Calculated properties

Compound & Symmetry & Case & Theory & Remark & Result \\
\hline
Cd2SnO4 & Pbam & Cl at the O position (5-fold site), 1 in 16 & DFT-r2SCAN & - & a-axis lattice constant 5.630 Å; lattice parameter b 10.33 Å; cell parameter along the c axis 3.228 Å; mean distance between the dopant and its 5 nearest neighbours 2.598 Å; relative variation of the volume per atom 5.664 % \\
ScIn2AlN4 & I-4 & - & PET-OMat-S (machine-learned potential) & - & E_form -0.73 eV per atom \\
MgZn2P2 & - & (11-20) film, about 8 Å thick (on the ordered crystal's own axes), with Cd for the outermost Zn & DFT-PBEsol & - & conduction band minimum below the vacuum level 4.07 eV \\
Cs2Pd3S4 & Fmmm & (110)-oriented surface, 5.4 Å film & DFT-HSE06 & - & calculated lowest direct band-gap energy E_dir 0.917 eV \\
La2Pt2Pd4B & I4/mmm & neutral La vacancy, 36-atom cell & DFT-r2SCAN & - & average outward relaxation of the first-neighbor shell around the defect -0.078 Å; greatest distance moved by any host atom 0.099 Å \\
PdAuIn2 & P4/mmm & (110)-oriented surface, 7.0 Å film & DFT-r2SCAN & - & average distance from each atom to its closest neighbor 2.846 Å; slab thickness d between the centres of the outermost atoms 5.023 Å; smallest interatomic separation 2.741 Å \\
K4AgCl5 & I4 & (100)-oriented surface, 14.3 Å film & DFT-PBEsol & - & surface energy γ 0.16 J/m² \\
Ba2LaPd4Sn3 & C222 & Sr at the Ba position, 1 in 6 & DFT-PBEsol & - & substitution energy 0.03 eV \\
CuTa2O6 & P-1 & - & DFT-r2SCAN & not the ground state & a-axis lattice constant 3.851 Å; lattice parameter b 5.157 Å; cell parameter along the c axis 6.447 Å \\
LaPtAs & P-6m2 & (11-20)-oriented surface, 4.3 Å film & DFT-PBEsol & - & density of states within about 0.2 eV of the Fermi energy 0.632 states/eV per atom \\
Ga6S6TeSe2 & C2/m & - & rMS-RPBEl & - & calculated energy band gap 0.00 eV \\
TaNbN & P21/m & (010)-oriented surface, 9.3 Å film & PET-OMAD-S (machine-learned potential) & - & surface energy γ 2.79 J/m² \\